DFT results

isoferroplatinum (FePt3), at 5 gigapascals; r2SCAN meta-GGA (remark: not the ground state); average DOS within approximately ±0.2 eV of the Fermi level: 0.752 states/eV per atom; average Fermi velocity: 4.242 10⁵ m/s; electron spin polarization in an energy window around EF: -26.47 %; highest spin moment of any atom: 3.488 μ_B; vs experiment: FePt3 (Cu3Au type, Pm-3m) at ambient pressure: ordered moment 3.3 μB (for Fe, atomically ordered, neutron diffraction)
Ag6CaGe2 (P4/mmm), same cell size and shape as CaAg6Sn2; WC; average DOS within approximately ±0.2 eV of the Fermi level: 0.283 states/eV per atom
Ru3Ga2B2 (Cmmm), on the lattice of Ru3Al2B2; optB88-vdW; average DOS within approximately ±0.2 eV of the Fermi level: 0.483 states/eV per atom
FeMn (R-3m); DFT (PBEsol); average DOS within approximately ±0.2 eV of the Fermi level: 1.588 states/eV per atom; average Fermi velocity: 3.171 10⁵ m/s; electron spin polarization in an energy window around EF: 6.90 %; highest spin moment of any atom: 0.228 μ_B